BN (F-43m), interstitial Br, in the lowest form on its migration path by PBEsol (remark: a rival form or path lies close; not checked against measurements) -> minimum principal component of the elastic dipole tensor, charge state -1, Fermi level at the valence band maximum (positive for expansion) 38.5 eV, P_2 (principal elastic dipole components ordered P_1 ≤ P_2 ≤ P_3, positive = expansive), q = -1, E_F = E_VBM 54.8 eV, most positive principal value of the elastic dipole tensor for charge state -1, Fermi level pinned at the VBM (positive for an expansive defect) 98.7 eV
HZO (Pc), hafnium-site tungsten next to an oxygen-site vacancy, chemically ordered alloy, most stable configuration at every charge state by r²SCAN (remark: not checked against measurements) -> minimum principal component of the elastic dipole tensor, charge state +4, Fermi level at the valence band maximum (positive for expansion) -10.4 eV, P_2 (principal elastic dipole components ordered P_1 ≤ P_2 ≤ P_3, positive = expansive), q = +4, E_F = E_VBM 1.7 eV, most positive principal value of the elastic dipole tensor for charge state +4, Fermi level pinned at the VBM (positive for an expansive defect) 11.4 eV
β-Ga2O3 (C2/m), Be on Ga's site next to interstitial Li, in its lowest form at each charge by HSEsol (remark: the supercell may bias an open shell's anisotropy; not checked against measurements) -> minimum principal component of the elastic dipole tensor, charge state +1, Fermi level at the valence band maximum (positive for expansion) -6.9 eV, P_2 (principal elastic dipole components ordered P_1 ≤ P_2 ≤ P_3, positive = expansive), q = +1, E_F = E_VBM 2.8 eV, most positive principal value of the elastic dipole tensor for charge state +1, Fermi level pinned at the VBM (positive for an expansive defect) 8.1 eV
θ-alumina, oxygen-site fluorine next to aluminum-site hafnium, most stable geometry for each charge state by DD-r2SCAN (remark: the supercell may bias an open shell's anisotropy; not checked against measurements) -> minimum principal component of the elastic dipole tensor, charge state -1, Fermi level at the valence band maximum (positive for expansion) 16.9 eV, P_2 (principal elastic dipole components ordered P_1 ≤ P_2 ≤ P_3, positive = expansive), q = -1, E_F = E_VBM 22.0 eV, most positive principal value of the elastic dipole tensor for charge state -1, Fermi level pinned at the VBM (positive for an expansive defect) 23.0 eV
gold (Fm-3m), sulfur substitutional by RPBE (remark: the same calculation in PBEsol missed its lab check) -> lowest eigenvalue of the elastic dipole tensor (positive for lattice expansion) 2.4 eV, median of the three elastic dipole tensor eigenvalues (positive when the crystal tends to expand) 2.5 eV, elastic dipole tensor, max. principal value (> 0 for expansion) 2.5 eV
monoclinic HfO2 (P21/c), Sr on Hf's site next to a vacancy of O, in its lowest form at each charge by r²SCAN (remark: not checked against measurements) -> lowest eigenvalue of the elastic dipole tensor in charge state 0 (positive for lattice expansion) 7.8 eV, intermediate eigenvalue of the elastic dipole tensor in charge state 0 (positive for lattice expansion) 10.6 eV, largest principal value of the elastic dipole tensor in charge state 0 (positive for lattice expansion) 16.4 eV
4H-silicon carbide, carbon-site chlorine next to silicon-site scandium, most stable geometry for each charge state by DD-r2SCAN (remark: not checked against measurements) -> minimum principal component of the elastic dipole tensor, charge state +1, Fermi level at the valence band maximum (positive for expansion) 12.2 eV, P_2 (principal elastic dipole components ordered P_1 ≤ P_2 ≤ P_3, positive = expansive), q = +1, E_F = E_VBM 36.6 eV, most positive principal value of the elastic dipole tensor for charge state +1, Fermi level pinned at the VBM (positive for an expansive defect) 38.2 eV
A-lanthanum oxide, lanthanum-site yttrium next to an oxygen-site vacancy, most stable geometry for each charge state by HSE06 (remark: not checked against measurements) -> lowest eigenvalue of the elastic dipole tensor in charge state 0 (positive for lattice expansion) -0.6 eV, intermediate eigenvalue of the elastic dipole tensor in charge state 0 (positive for lattice expansion) -0.5 eV, largest principal value of the elastic dipole tensor in charge state 0 (positive for lattice expansion) 0.9 eV
wurtzite gallium nitride (P6_3mc), gallium-site magnesium next to lithium in an interstitial position, most stable geometry for each charge state by HSE06 (remark: not checked against measurements) -> lowest eigenvalue of the elastic dipole tensor in charge state 0 (positive for lattice expansion) 6.7 eV, intermediate eigenvalue of the elastic dipole tensor in charge state 0 (positive for lattice expansion) 8.5 eV, largest principal value of the elastic dipole tensor in charge state 0 (positive for lattice expansion) 9.8 eV
Nb (Im-3m), In on Nb's site next to a vacancy of Nb, in the lowest form on its migration path by r²SCAN (remark: a rival form or path lies close; the same calculation in PBEsol missed its lab check) -> lowest eigenvalue of the elastic dipole tensor (positive for lattice expansion) -7.8 eV, median of the three elastic dipole tensor eigenvalues (positive when the crystal tends to expand) -3.9 eV, elastic dipole tensor, max. principal value (> 0 for expansion) -3.9 eV
beta-silicon nitride, silicon-site hafnium next to oxygen in an interstitial position, most stable geometry for each charge state by r²SCAN (remark: not checked against measurements) -> minimum principal component of the elastic dipole tensor, charge state -2, Fermi level at the valence band maximum (positive for expansion) 13.3 eV, P_2 (principal elastic dipole components ordered P_1 ≤ P_2 ≤ P_3, positive = expansive), q = -2, E_F = E_VBM 25.9 eV, most positive principal value of the elastic dipole tensor for charge state -2, Fermi level pinned at the VBM (positive for an expansive defect) 32.2 eV
zinc-blende ZnS, gold in an interstitial position, in the lowest-energy configuration along its migration path by HSE06 (remark: not checked against measurements) -> minimum principal component of the elastic dipole tensor, charge state +1, Fermi level at the valence band maximum (positive for expansion) 11.7 eV, P_2 (principal elastic dipole components ordered P_1 ≤ P_2 ≤ P_3, positive = expansive), q = +1, E_F = E_VBM 13.7 eV, most positive principal value of the elastic dipole tensor for charge state +1, Fermi level pinned at the VBM (positive for an expansive defect) 16.1 eV
rock-salt magnesium oxide, oxygen-site nitrogen next to oxygen-site nitrogen, most stable geometry for each charge state by r²SCAN (remark: the supercell may bias an open shell's anisotropy; not checked against measurements) -> minimum principal component of the elastic dipole tensor, charge state -1, Fermi level at the valence band maximum (positive for expansion) 2.5 eV, P_2 (principal elastic dipole components ordered P_1 ≤ P_2 ≤ P_3, positive = expansive), q = -1, E_F = E_VBM 8.3 eV, most positive principal value of the elastic dipole tensor for charge state -1, Fermi level pinned at the VBM (positive for an expansive defect) 10.9 eV
diamond cubic Si (Fd-3m), Au on Si's site next to B on Si's site, in its lowest form at each charge by r²SCAN -> minimum principal component of the elastic dipole tensor, charge state +1, Fermi level at the valence band maximum (positive for expansion) -12.1 eV, P_2 (principal elastic dipole components ordered P_1 ≤ P_2 ≤ P_3, positive = expansive), q = +1, E_F = E_VBM -12.1 eV, most positive principal value of the elastic dipole tensor for charge state +1, Fermi level pinned at the VBM (positive for an expansive defect) -2.5 eV
ZB gallium arsenide, iridium in an interstitial position, most stable geometry for each charge state by HSE06 -> lowest eigenvalue of the elastic dipole tensor in charge state 0 (positive for lattice expansion) 5.6 eV, intermediate eigenvalue of the elastic dipole tensor in charge state 0 (positive for lattice expansion) 7.3 eV, largest principal value of the elastic dipole tensor in charge state 0 (positive for lattice expansion) 11.6 eV
cubic yttrium oxide, tin in an interstitial position, in the lowest-energy configuration along its migration path by r²SCAN (remark: not checked against measurements) -> minimum principal component of the elastic dipole tensor, charge state +4, Fermi level at the valence band maximum (positive for expansion) 13.0 eV, P_2 (principal elastic dipole components ordered P_1 ≤ P_2 ≤ P_3, positive = expansive), q = +4, E_F = E_VBM 13.0 eV, most positive principal value of the elastic dipole tensor for charge state +4, Fermi level pinned at the VBM (positive for an expansive defect) 15.4 eV
zinc-blende AlAs (F-43m), Te on As's site next to a vacancy of Al, in its lowest form at each charge by HSE06 (remark: not checked against measurements) -> minimum principal component of the elastic dipole tensor, charge state -2, Fermi level at the valence band maximum (positive for expansion) -2.4 eV, P_2 (principal elastic dipole components ordered P_1 ≤ P_2 ≤ P_3, positive = expansive), q = -2, E_F = E_VBM -0.6 eV, most positive principal value of the elastic dipole tensor for charge state -2, Fermi level pinned at the VBM (positive for an expansive defect) -0.6 eV
zircon (ZrSiO4), oxygen-site nitrogen next to silicon-site phosphorus, most stable geometry for each charge state by r²SCAN (remark: not checked against measurements) -> lowest eigenvalue of the elastic dipole tensor in charge state 0 (positive for lattice expansion) -3.8 eV, intermediate eigenvalue of the elastic dipole tensor in charge state 0 (positive for lattice expansion) 0.4 eV, largest principal value of the elastic dipole tensor in charge state 0 (positive for lattice expansion) 0.6 eV
w-aluminum nitride, aluminum-site beryllium next to aluminum-site lithium, most stable geometry for each charge state by r²SCAN (remark: not checked against measurements) -> minimum principal component of the elastic dipole tensor, charge state -1, Fermi level at the valence band maximum (positive for expansion) -9.2 eV, P_2 (principal elastic dipole components ordered P_1 ≤ P_2 ≤ P_3, positive = expansive), q = -1, E_F = E_VBM 3.0 eV, most positive principal value of the elastic dipole tensor for charge state -1, Fermi level pinned at the VBM (positive for an expansive defect) 5.6 eV
cubic Sc2O3 (Ia-3), La on Sc's site next to a vacancy of Sc, in the lowest form on its migration path by PBEsol (remark: a rival form or path lies close; not checked against measurements) -> minimum principal component of the elastic dipole tensor, charge state -3, Fermi level at the valence band maximum (positive for expansion) 18.6 eV, P_2 (principal elastic dipole components ordered P_1 ≤ P_2 ≤ P_3, positive = expansive), q = -3, E_F = E_VBM 28.8 eV, most positive principal value of the elastic dipole tensor for charge state -3, Fermi level pinned at the VBM (positive for an expansive defect) 30.3 eV
diamond-cubic germanium (Fd-3m), vacancy next to hydrogen in an interstitial position, most stable geometry for each charge state by HSE06 (remark: the spin is unsure) -> minimum principal component of the elastic dipole tensor, charge state -1, Fermi level at the valence band maximum (positive for expansion) -6.8 eV, P_2 (principal elastic dipole components ordered P_1 ≤ P_2 ≤ P_3, positive = expansive), q = -1, E_F = E_VBM -6.8 eV, most positive principal value of the elastic dipole tensor for charge state -1, Fermi level pinned at the VBM (positive for an expansive defect) 1.3 eV
monoclinic zirconia, zirconium-site germanium next to zirconium-site lanthanum, most stable geometry for each charge state by r²SCAN (remark: not checked against measurements) -> minimum principal component of the elastic dipole tensor, charge state -1, Fermi level at the valence band maximum (positive for expansion) 0.1 eV, P_2 (principal elastic dipole components ordered P_1 ≤ P_2 ≤ P_3, positive = expansive), q = -1, E_F = E_VBM 9.7 eV, most positive principal value of the elastic dipole tensor for charge state -1, Fermi level pinned at the VBM (positive for an expansive defect) 21.9 eV
bixbyite indium oxide (Ia-3), indium-site magnesium next to indium-site tin, most stable geometry for each charge state by HSE06 (remark: not checked against measurements) -> lowest eigenvalue of the elastic dipole tensor in charge state 0 (positive for lattice expansion) -8.1 eV, intermediate eigenvalue of the elastic dipole tensor in charge state 0 (positive for lattice expansion) -7.2 eV, largest principal value of the elastic dipole tensor in charge state 0 (positive for lattice expansion) -5.5 eV
α-quartz germanium dioxide (P3_121), titanium in an interstitial position, in the lowest-energy configuration along its migration path by r²SCAN (remark: a rival form or path lies close; not checked against measurements) -> minimum principal component of the elastic dipole tensor, charge state +4, Fermi level at the valence band maximum (positive for expansion) -8.8 eV, P_2 (principal elastic dipole components ordered P_1 ≤ P_2 ≤ P_3, positive = expansive), q = +4, E_F = E_VBM -5.4 eV, most positive principal value of the elastic dipole tensor for charge state +4, Fermi level pinned at the VBM (positive for an expansive defect) 1.0 eV
low quartz (silica), silicon-site tin next to the oxygen self-interstitial, most stable geometry for each charge state by DD-r2SCAN (remark: not checked against measurements) -> lowest eigenvalue of the elastic dipole tensor in charge state 0 (positive for lattice expansion) 1.4 eV, intermediate eigenvalue of the elastic dipole tensor in charge state 0 (positive for lattice expansion) 6.1 eV, largest principal value of the elastic dipole tensor in charge state 0 (positive for lattice expansion) 10.7 eV
wurtzite beryllium oxide (P6_3mc), oxygen-site fluorine next to oxygen-site fluorine, most stable geometry for each charge state by r²SCAN (remark: the pair may not be bound; not checked against measurements) -> minimum principal component of the elastic dipole tensor, charge state +2, Fermi level at the valence band maximum (positive for expansion) 2.9 eV, P_2 (principal elastic dipole components ordered P_1 ≤ P_2 ≤ P_3, positive = expansive), q = +2, E_F = E_VBM 3.3 eV, most positive principal value of the elastic dipole tensor for charge state +2, Fermi level pinned at the VBM (positive for an expansive defect) 16.0 eV
c-boron arsenide, platinum in an interstitial position, in the lowest-energy configuration along its migration path by PBEsol (remark: not checked against measurements) -> lowest eigenvalue of the elastic dipole tensor in charge state 0 (positive for lattice expansion) 15.8 eV, intermediate eigenvalue of the elastic dipole tensor in charge state 0 (positive for lattice expansion) 18.9 eV, largest principal value of the elastic dipole tensor in charge state 0 (positive for lattice expansion) 26.0 eV
fluorite calcium fluoride, fluorine-site oxygen next to the fluorine self-interstitial, most stable geometry for each charge state by DD-r2SCAN (remark: the supercell may bias an open shell's anisotropy; not checked against measurements) -> minimum principal component of the elastic dipole tensor, charge state -1, Fermi level at the valence band maximum (positive for expansion) 5.1 eV, P_2 (principal elastic dipole components ordered P_1 ≤ P_2 ≤ P_3, positive = expansive), q = -1, E_F = E_VBM 6.3 eV, most positive principal value of the elastic dipole tensor for charge state -1, Fermi level pinned at the VBM (positive for an expansive defect) 6.3 eV
rhombohedral lanthanum aluminate (R-3c), lanthanum-site calcium next to lanthanum-site calcium, most stable geometry for each charge state by HSEsol (remark: rough, as the host's stress is far from linear; the supercell may bias an open shell's anisotropy; not checked against measurements) -> minimum principal component of the elastic dipole tensor, charge state +1, Fermi level at the valence band maximum (positive for expansion) -11.5 eV, P_2 (principal elastic dipole components ordered P_1 ≤ P_2 ≤ P_3, positive = expansive), q = +1, E_F = E_VBM -3.9 eV, most positive principal value of the elastic dipole tensor for charge state +1, Fermi level pinned at the VBM (positive for an expansive defect) 2.5 eV
zinc-blende InP (F-43m), Mg on In's site next to interstitial H, in its lowest form at each charge by HSE06 -> lowest eigenvalue of the elastic dipole tensor in charge state 0 (positive for lattice expansion) 3.5 eV, intermediate eigenvalue of the elastic dipole tensor in charge state 0 (positive for lattice expansion) 3.5 eV, largest principal value of the elastic dipole tensor in charge state 0 (positive for lattice expansion) 4.4 eV
CuAu-type GaInAs2, gallium-site iridium, chemically ordered alloy, most stable configuration at every charge state by HSE06 (remark: not checked against measurements) -> minimum principal component of the elastic dipole tensor, charge state +2, Fermi level at the valence band maximum (positive for expansion) -3.0 eV, P_2 (principal elastic dipole components ordered P_1 ≤ P_2 ≤ P_3, positive = expansive), q = +2, E_F = E_VBM 1.8 eV, most positive principal value of the elastic dipole tensor for charge state +2, Fermi level pinned at the VBM (positive for an expansive defect) 1.8 eV
zinc-blende GaP (F-43m), N on P's site next to a vacancy of Ga, in its lowest form at each charge by DD-r2SCAN (remark: not checked against measurements) -> minimum principal component of the elastic dipole tensor, charge state -3, Fermi level at the valence band maximum (positive for expansion) -15.9 eV, P_2 (principal elastic dipole components ordered P_1 ≤ P_2 ≤ P_3, positive = expansive), q = -3, E_F = E_VBM -15.9 eV, most positive principal value of the elastic dipole tensor for charge state -3, Fermi level pinned at the VBM (positive for an expansive defect) -9.0 eV